DFT results

At the r2SCAN + T-matrix and Boltzmann transport level, lanthanum incorporated on the silicon sublattice in 3C-silicon carbide (neutral, 1 unpaired electron, 1e20 defects/cm³) (remark: this method missed its lab check; leaves out scattering by the defect's spin or reorientation; may not be converged in the phonon mesh) shows a lattice thermal conductivity at 200 K of 180 W/(m K), a lattice thermal conductivity at 400 K of 132 W/(m K) and a lattice thermal conductivity at 600 K of 102 W/(m K). According to HSE06 (partly with r2SCAN force constants) + T-matrix and Boltzmann transport, arsenic incorporated on the magnesium sublattice in rock-salt magnesium oxide (charge +1, no free-carrier scattering, 1e20 defects/cm³) (remark: the same calculation in r2SCAN missed its lab check on dopants that give free carriers; the defect's scattering is probably a little low) has a lattice thermal conductivity at 200 K of 65.6 W/(m K), a lattice thermal conductivity at 400 K of 33.6 W/(m K) and a lattice thermal conductivity at 600 K of 21.9 W/(m K). At the r2SCAN + T-matrix and Boltzmann transport level, Ca on Ga's site in zinc-blende GaAs (F-43m) (charge -1, no free-carrier scattering, 1e20 defects/cm³) (remark: this method missed its lab check on dopants that give free carriers; the defect's scattering is probably a little low) shows a lattice thermal conductivity at 200 K of 27.6 W/(m K), a lattice thermal conductivity at 400 K of 16.3 W/(m K) and a lattice thermal conductivity at 600 K of 11.6 W/(m K). At the PBEsol (partly with r2SCAN force constants) + T-matrix and Boltzmann transport level, Sn on B's site in zinc-blende BP (F-43m) (charge +1, no free-carrier scattering, 1e20 defects/cm³) (remark: the same calculation in r2SCAN missed its lab check on dopants that give free carriers; from a small supercell, whose images affect the defect strongly) shows a lattice thermal conductivity at 200 K of 201 W/(m K), a lattice thermal conductivity at 400 K of 113 W/(m K) and a lattice thermal conductivity at 600 K of 84.0 W/(m K).